First-principles data

Hg3Ge3Si5O17 (P1) / r²SCAN with independent particles and HSE06's gap / high-frequency dielectric constant ε_∞ in the independent-particle approximation: 3.49 / polarization anisotropy of the absorption onset: 0.52 eV / photovoltaic efficiency limit for an absorber thickness of 500 nm: 5.5 % / α at λ = 589 nm: 0.00 per μm
Ba(N3)Cl (P21/m), gap: HSE06, wavelength: 589, thickness: 500 / r²SCAN+rVV10 with independent particles and HSE06's gap / high-frequency dielectric constant ε_∞ in the independent-particle approximation: 3.49